At the PET-OMat-S+D3(BJ) (machine-learned potential) level, InGaS2 [R3m] shows a cell volume per atom of 24 Å³ per atom.
According to revPBE, the (100) facet of beta-gallium(III) oxide [C2/m] (11.9 Å thick film) has an ionization potential of 6.9 eV.
According to DFT (PBE), L12 trinickel silicide (remark: doubtful) has a mean density of states in a window of roughly ±0.2 eV centred on EF of 0.473 states/eV per atom.
As measured, Pd (Fm-3m) has a work function of 4.98 eV (mean value over faces). At the DFT (PBEsol) level, the (311) facet of palladium (Pd) (10.5 Å thick film) shows a vacuum work function of 5.0 eV.
At the DFT (PBE) level, a (110) slab of aluminium phosphide (AlP) (thickness ≈ 8 Å, N substituted for the outermost P) shows an electron affinity of 4.4 eV.
At the DFT (PBEsol) level, the (11-20) facet of TaNbN2 [P-6m2] (5.9 Å thick film) shows a vacuum work function of 4.0 eV.
At the DFT (PBEsol) level, Cd substituting for Au in aurous sulfide (Au2S) [Pn-3m] (1 out of 16) (remark: doubtful: the cells may differ in a second way, such as a distortion that only some of them made, so their differences needn't come from the stated change) shows a unit-cell parameter a of 5.278 Å, an avg. dopant–NN distance (2 neighbors) of 2.675 Å and a lattice volume change on a per-atom basis of -6.189 %.
At the vdW-DF2 level, Bi substituting for Cd in defect chalcopyrite cadmium gallium selenide (1 out of 5) (remark: doubtful: it includes the strain energy of another functional's geometry) shows a ΔE_sub of 2.1 eV.
According to MACE-MPA-0 (machine-learned potential), WMo2Si6 [C222] has a ΔEf of -0.4 eV atom⁻¹.
According to PBE+D3(BJ), CuSnO2 [P4mm] has a cell volume per atom of 15 Å³ per atom.
According to DFT (PBEsol), the (110) facet of indium monotelluride (InTe) [Fm-3m] (8.7 Å thick film) has a ⟨dNN⟩ of 2.978 Å, a film thickness measured between the outermost atomic centers of 7.106 Å and a closest atom–atom distance of 2.975 Å.
When Al0.40Ga0.60As (alloy, F-43m) is measured, the band gap is 1.92 eV (film, 296 K, band-edge photoluminescence peak energy, composition by AES). At the PBE0@PBE level, the (100) facet of Ga3Al2As5 [Imm2] (4.1 Å thick film) shows a calculated Eg^dir of 3.074 eV.